First-principles data

Within DFT-PBEsol, silver atoms randomly occupying tungsten lattice sites in W (Im-3m) (defect-to-lattice-site ratio 6.0:100) is found to have a typical spacing from one silver atom to the closest other silver atom of 3.19 Å, a typical distance d(Ag–W) to the closest W atom of 2.75 Å and a typical spacing from one tungsten atom to the closest other tungsten atom of 2.69 Å.